Simulation summary

Compound & Symmetry & Case & Theory & Isotropic component of the boron-11 hyperfine interaction [MHz] & ¹¹B anisotropic hyperfine constant b (A∥ = a + 2b) [MHz] & C$_{Q}$(¹¹B) [MHz] & Spin-up minus spin-down electron count in the atom's Voronoi cell [electrons] \\
\hline
boron nitride & F-43m, cubic & vacant N site, charge 0, spin 1/2, about D2d symmetry, nucleus: B with 4 N at 1.56 Å, 2.48 Å from the atom with the most spin, mean of 4 alike & DD-PBE0 on HSE06 geometries & 7.35 & 0.87 & 0.01 & 0.006 \\